Task: estimate the r²SCAN result for tetragonal intermetallic Pd<sub>5</sub>Au<sub>4</sub>Zn (space group P4/mmm).
Answer: ΔH<sub>f</sub> -0.22 eV atom⁻¹

Q: What does r²SCAN give for NbTcO4 (space group I41md)?
A: The average Bader charge of Nb is 2.69 e, the average Bader charge of Tc is 1.92 e and the average Bader charge of O is -1.15 e.

Task: estimate the r2SCAN+U+rVV10 result for KBiMnCl6 (space group P-31c).
Answer: site-averaged Mn spin moment (incl. induced contributions) 5 Bohr magnetons

Task: estimate the r²SCAN result for rhombohedral Na<sub>3</sub>VO<sub>4</sub>·3H<sub>2</sub>O (space group R3).
Answer: unsigned quadrupole coupling constant (QCC) of V 3.73 MHz and highest nuclear quadrupole resonance frequency of vanadium 0.800 MHz

Task: estimate the r²SCAN result for tetragonal lanthanum magnesium silver germanide LaMgAgGe<sub>2</sub> (space group I-4m2).
Answer: plasma frequency ω<sub>p</sub> 3.71 eV, rms Fermi velocity ⟨v_F²⟩^(1/2) 4.16 ×10⁵ m/s, product of resistivity and mean free path 16.8 ×10⁻¹⁶ Ω m², lowest plasma frequency ω<sub>p</sub> 3.24 eV, Drude plasma energy (maximum over directions) 4.52 eV and product of resistivity and electron mean free path along the most favourable axis 10.5 ×10⁻¹⁶ Ω m²

Task: estimate the HSE06 result for triclinic C<sub>6</sub>N<sub>3</sub>S<sub>2</sub>F<sub>8</sub> (space group P-1).
Answer: calculated bandgap 1.31 eV

Q: What does r²SCAN give for tetragonal intermetallic Na<sub>4</sub>Pb (space group I4/m)?
A: The ε<sub>2</sub>^inter(3 eV) is 9.5 and the ε<sub>2</sub>^inter(5 eV) is 1.4.

Task: estimate the r2SCAN+U+rVV10 result for trigonal potassium nickel cobalt chloride KNiCoCl<sub>6</sub> (space group P312).
Answer: EFG V<sub>zz</sub> (Cl) 14.2 ×10²¹ V/m², chlorine electric field gradient (EFG) asymmetry parameter 0.95, unsigned quadrupole coupling constant (QCC) of Cl 28.1 MHz and highest nuclear quadrupole resonance frequency of chlorine 16.1 MHz

Q: What does r²SCAN give for orthorhombic intermetallic La<sub>8</sub>InAl<sub>2</sub> (space group Immm)?
A: The EFG V<sub>zz</sub> (In) is -5.63 ×10²¹ V/m², the indium electric field gradient (EFG) asymmetry parameter is 0.44, the unsigned quadrupole coupling constant (QCC) of In is 105 MHz, the highest nuclear quadrupole resonance frequency of indium is 17.2 MHz, the EFG V<sub>zz</sub> (Al) is 1.26 ×10²¹ V/m² and the aluminum electric field gradient (EFG) asymmetry parameter is 0.41.

Q: What does r²SCAN give for orthorhombic chromium nickel phosphide CrNiP (space group Pnma) (remark: metallic, and in good metals electrons carry most of the heat)?
A: The K/G is 1.76, the longitudinal wave velocity is 6.76 km s⁻¹, the S-wave velocity V<sub>S</sub> is 3.85 km s⁻¹, the Debye sound velocity v<sub>D</sub> is 4.28 km s⁻¹, the Debye temp. is 559 K and the minimal lattice thermal conductivity (k<sub>min</sub>) is 1.5 W/m·K.

Q: What does r2SCAN+U shifted to the HSE06 gap give for CaLa2CrO6 (space group P-1)?
A: The refractive index at 589 nm in a direction 37° from the b axis is 2.10, the real part of the refractive index at 589 nm with the electric field 6° off the a axis is 2.23 and the refractive index at 589 nm at 43° to the c axis is 2.27.

Q: What does r²SCAN give for triclinic intermetallic Pd<sub>7</sub>AgAu<sub>4</sub> (space group P-1)?
A: The atomic volume is 15.9 Å³ per atom.

Task: estimate the r2SCAN+rVV10 result for TaSeAt (space group F-43m).
Answer: d<sub>NN</sub>(Ta–Se) 2.54 Å and d<sub>NN</sub>(Ta–At) 3.09 Å

Task: estimate the r²SCAN result for Y2Pt9In (space group P4/mmm).
Answer: reflectance at 450 nm 66 %, reflectance at 550 nm 59 %, reflectance at 633 nm 56 % and reflectance at 650 nm 55 %

Task: estimate the HSE06 result for C₁₈H₁₅AlCl₃P (space group P1̄).
Answer: calculated minimum direct energy gap 4.94 eV and calculated band gap in the presence of spin-orbit coupling 4.89 eV

Task: estimate the r²SCAN result for trigonal bismuth zinc fluoride BiZnF<sub>6</sub> (space group P-31c).
Answer: B<sub>0</sub> 26 GPa